Computed values

[r²SCAN] amorphous indium gallium oxide with an atomic In:Ga ratio of 1:2, O atom (bonded to 2 In and 2 Ga; 3.70 Å from the defect) at an O vacancy (charge +2; the missing O was bonded to 1 In and 2 Ga; nearest metals Ga at 2.1 Å, In at 2.1 Å, Ga at 2.2 Å, Ga at 2.6 Å and Ga at 3.4 Å) (remark: not checked against measurements; a learned potential made the glass; includes a lasting rearrangement of the glass; without the cell's charged background, about 0.2 eV higher per unit of positive charge; with the core hole its sign may differ): initial-state O 1s binding energy relative to the average for oxygen in the defect-free film = 0.53 eV, initial-state O 1s core-level shift (CLS) from the same atom's binding energy in the pristine structure = 0.27 eV